DFT results

According to r2SCAN+D4, ZnCN2 (zinc cyanamide) in R-3m has a D_calc of 4.18 g/cm³.
At the optB86b-vdW level, TlF (thallium fluoride) in P2_13 shows a D_calc of 8.66 g/cm³. As measured, TlF (Pbcm) has a density of 8.23 g/cm³ (277 K).
According to PBE, PbF2 (lead fluoride) in P-3m1 has a D_calc of 8.46 g/cm³, an energy relative to competing phases of 139 meV/atom and an E_coh of 3.99 eV atom⁻¹. In experiments on PbF2 (PbCl2 type, Pnma), the cohesive energy is 244.2 kcal/mol. In experiments on PbF2 (phase not stated), the density is 8.24 g/cm³ (298 K).
At the r²SCAN level, CaNiAs in P-6m2 shows a D_calc of 4.98 g/cm³, an energy relative to competing phases of -18 meV/atom, an E_coh of 4.11 eV atom⁻¹ and a DOS at E_F of 0.56 per eV per atom.